{"compound": "amorphous SiO2 surface bearing 4.1 OH groups per nm²", "system": "reaction O-H* + (O)2SiH(NMe2)* → (O)3SiH* + HNMe2 (later ligand exchange; following O-H* + SiH(NMe2)3 → O-SiH(NMe2)2* + HNMe2 and then O-H* + O-SiH(NMe2)2* → (O)2SiH(NMe2)* + HNMe2; the grafted Si is bonded to two O of the surface), slab model with a 1.45 nm² lateral cell", "method": "r²SCAN+rVV10", "remark": "not checked against measurements; one patch of a glass that a learned potential made", "reaction energy to the separated products at the best site found [eV]": 1.05}
{"compound": "conversion of SiCl* to Cl* + Si* on a PtSi(011) slab with Si termination (bulk axes b < a < c)", "method": "rev-vdW-DF2", "remark": "not checked against measurements", "reaction energy at infinite separation of the adsorbed species [eV]": -0.25}
{"compound": "reaction MoHCp(CO)* → MoH(CO)* + (Cp)* on Mo(110)", "method": "r²SCAN+rVV10//rev-vdW-DF2", "remark": "this method puts whole depositions too far uphill", "reaction energy at infinite separation of the adsorbed species [eV]": 0.27}
{"compound": "SiCl2I2* ⟶ SiCl2I* + I* at the Ni-terminated (100) facet of δ-phase Ni2Si (lattice constants b < a < c)", "method": "rev-vdW-DF2", "remark": "not checked against measurements; a bond is so stretched that an adsorbate may be little more than its pieces", "reaction energy at infinite separation of the adsorbed species [eV]": -1.97}